DFT results

According to rev-vdW-DF2, Al(CH3)3 on CH3/Mo(110) at a precoverage of 3.6 CH3/nm² (A = 1.12 nm²) has a nearest surface Mo distance from adsorbate Al of 2.71 Å, a nearest surface Mo distance from adsorbate C of 2.63 Å and a r_max(Al–C), adsorbate-internal bonds of 2.02 Å.